We ran LDA on Hg₃Se₂Te (space group Pmm2) and found that its V/N is 30.0 Å3/atom.